Computed values

[r²SCAN] tetragonal ordered ZnSn0.5Si0.5P2 (I-4): strongest Raman line = 320 cm-1, strongest Raman line percent of area = 43, strongest Raman line efficiency = 3300 ×10⁻⁹ per cm per sr, total Raman efficiency = 7700 ×10⁻⁹ per cm per sr, mean electronic permittivity = 9.99
[r²SCAN] schoenite (K2Mg(SO4)2·6H2O): mean on site force constant (K) = 32 N/m, mean on site force constant (Mg) = 192 N/m, mean on site force constant (H) = 259 N/m, mean on site force constant (S) = 1229 N/m, mean on site force constant (O) = 440 N/m
[r²SCAN] orthorhombic Sr2Cu3O5 (Cmmm): compliances at 0 K (S11) = 4.92 1/TPa, compliances at 0 K (S22) = 4.78 1/TPa, compliances at 0 K (S33) = 7.88 1/TPa, compliances at 0 K (S12) = -2.29 1/TPa, compliances at 0 K (S13) = -0.61 1/TPa, compliances at 0 K (S23) = -0.91 1/TPa
[r²SCAN] rhombohedral ZnAlPSe (R3m), at 300 K: frequency below which heat is carried in 100 nm grains (50%) = 98 cm-1, frequency below which heat is carried in 100 nm grains (90%) = 230 cm-1
[r²SCAN+U] rhombohedral Ga2AlCrO6 (R3), at 600 K: lattice thermal conductivity within one 100 nm grain (a) = 4.9 W/(m K), lattice thermal conductivity within one 100 nm grain (b) = 4.9 W/(m K), lattice thermal conductivity within one 100 nm grain (c) = 5.2 W/(m K)
[r²SCAN] Cu2CdGeTe2S2 (Fmm2): volume = 23.9 Å³ per atom
[HSE06 + SOC] orthorhombic Te2SO7 (Pmn2_1), electrons as charge carriers: Seebeck coefficient at 300 K (doping 1e+18 per cm³) = -589 μV/K, Seebeck coefficient at 300 K (doping 1e+19 per cm³) = -392 μV/K, Seebeck coefficient at 300 K (doping 1e+20 per cm³) = -210 μV/K, Seebeck coefficient at 300 K (doping 1e+21 per cm³) = -85 μV/K
[r²SCAN] hexagonal calcium sulfate (P6_222): largest Pockels coefficient = 0.14 pm/V, largest n3r = 0.50 pm/V, largest n3r over the permittivity along the field = 0.10 pm/V
[r²SCAN] tetragonal BaMnAsF (P4/nmm), at 300 K: frequency below which heat is carried in 100 nm grains (50%) = 67 cm-1, frequency below which heat is carried in 100 nm grains (90%) = 171 cm-1
[r²SCAN] monoclinic NaScGe2O6 (C2/c), at 300 K: lattice thermal conductivity (a) = 2.4 W/(m K), lattice thermal conductivity (b) = 2.6 W/(m K), lattice thermal conductivity (c) = 3.9 W/(m K)
[HSE06 + SOC] PtSO4 (P42/m), holes: Seebeck coefficient at 300 K (doping 1e+18 per cm³) = 701 μV/K, Seebeck coefficient at 300 K (doping 1e+19 per cm³) = 503 μV/K, Seebeck coefficient at 300 K (doping 1e+20 per cm³) = 311 μV/K, Seebeck coefficient at 300 K (doping 1e+21 per cm³) = 144 μV/K
[r²SCAN+rVV10] SrZrSe3 (Pnma): vibrational free energy (50 K) = 24 meV/atom, vibrational free energy (100 K) = 19 meV/atom, vibrational free energy (200 K) = -5 meV/atom, vibrational free energy (298 K) = -39 meV/atom, vibrational free energy (600 K) = -190 meV/atom, vibrational free energy (1000 K) = -450 meV/atom
[r²SCAN] orthorhombic rubidium hydrogen selenate (P2_12_12_1): isochoric specific heat at 298 K = 0.515 J/(g K)
[r²SCAN] orthorhombic La4O4S3 (Amm2): rms displacement along one axis at 0 K (La) = 0.033 Å, rms displacement along one axis at 0 K (O) = 0.057 Å, rms displacement along one axis at 0 K (S) = 0.056 Å
[r²SCAN+rVV10] C6H8MnO4 (C2/c): mean on site force constant (Mn) = 144 N/m, mean on site force constant (H) = 225 N/m, mean on site force constant (C) = 817 N/m, mean on site force constant (O) = 406 N/m
[r²SCAN+U] La4NiCo3O12 (P-1): highest phonon frequency = 658 cm-1, highest longitudinal phonon frequency at gamma = 647 cm-1, mean phonon frequency = 317 cm-1, Debye temperature of the mean phonon frequency = 608 K, widest phonon gap = 0 cm-1, zero point energy = 58.9 meV/atom
[HSE06 + SOC] Sc2S3 (C2/m), holes: highest power factor over relaxation time (300 K) = 7.7 ×10¹⁰ W/(m K² s), highest power factor over relaxation time (600 K) = 25 ×10¹⁰ W/(m K² s), highest power factor over relaxation time (900 K) = 47 ×10¹⁰ W/(m K² s)
[r²SCAN] cubic hafnium tungstate: highest polar longitudinal frequency = 1038 cm-1
[r²SCAN] δ-strontium metasilicate (remark: without LO-TO splitting): highest zone-center phonon frequency = 1037 cm⁻¹
[r²SCAN + SOC] monoclinic NaLaMgTeO6 (P2_1/m), electrons as charge carriers: Seebeck coefficient at 300 K (doping 1e+18 per cm³) = -412 μV/K, Seebeck coefficient at 300 K (doping 1e+19 per cm³) = -221 μV/K, Seebeck coefficient at 300 K (doping 1e+20 per cm³) = -74 μV/K
[r²SCAN] alpha′-gallium(III) sulfide (Cc), at 300 K: cubic forces at classical thermal displacements percent of harmonic = 17, four phonon percent of heat carrying phonons scattering = 11, tunnelling percent of conductivity = 1
[r²SCAN and r²SCAN+rVV10] monoclinic IrSbSe4 (C2/m): electronic permittivity = 13.4, ionic permittivity = 4.35, refractive index = 3.65, birefringence = 0.873, reflectance below the gap = 0.325, electronic polarisability = 27.5 Å³ per formula unit
[r²SCAN] orthorhombic SrLaAgSi3 (Fmmm): resistivity at 300 K = 78.0 μΩ cm
[r²SCAN + SOC] AlSiP (R3m): undoped conductivity over relaxation time (a, 900 K) = 0.0048 ×10¹⁸ per Ω m s, undoped conductivity over relaxation time (c, 900 K) = 0.00084 ×10¹⁸ per Ω m s
[r²SCAN+U+rVV10] rhombohedral Mn3PtO8 (R-3m), at 300 K: frequency below which heat is carried in 100 nm grains (50%) = 133 cm-1, frequency below which heat is carried in 100 nm grains (90%) = 311 cm-1
[r²SCAN + SOC] monoclinic ordered Mg0.125Zn0.875O (Cm), hole transport: Seebeck coefficient at 600 K (doping 1e+18 per cm³) = 755 μV/K, Seebeck coefficient at 600 K (doping 1e+19 per cm³) = 557 μV/K, Seebeck coefficient at 600 K (doping 1e+20 per cm³) = 361 μV/K, Seebeck coefficient at 600 K (doping 1e+21 per cm³) = 181 μV/K
[HSE06 + SOC] SrNb2O3(PO4)2 (R-3m), electrons: Seebeck coefficient at 900 K (doping 1e+18 per cm³) = -771 μV/K, Seebeck coefficient at 900 K (doping 1e+19 per cm³) = -573 μV/K, Seebeck coefficient at 900 K (doping 1e+20 per cm³) = -380 μV/K, Seebeck coefficient at 900 K (doping 1e+21 per cm³) = -208 μV/K
[r²SCAN] monoclinic Cu2UO2(PO4)2 (C2/m) (remark: without LO-TO splitting): highest zone-center phonon frequency = 1127 cm⁻¹
[r²SCAN] Sr2WN3 (P-1), at 600 K: frequency below which heat is carried in 100 nm grains (50%) = 59 cm-1, frequency below which heat is carried in 100 nm grains (90%) = 184 cm-1
[r²SCAN] hexagonal HfCuSn (P6_3mc): resistivity at 300 K (a) = 62 μΩ cm, resistivity at 300 K (c) = 16 μΩ cm
[r²SCAN+U] CaFe2Si4O12 (C2), at 300 K: cubic forces at classical thermal displacements percent of harmonic = 13, four phonon percent of heat carrying phonons scattering = 8, tunnelling percent of conductivity = 8
[r²SCAN] orthorhombic Mg2TaN3 (Cmc2_1): elastic constant (C44) = 74.2 GPa, elastic constant (C55) = 73.0 GPa, elastic constant (C66) = 56.3 GPa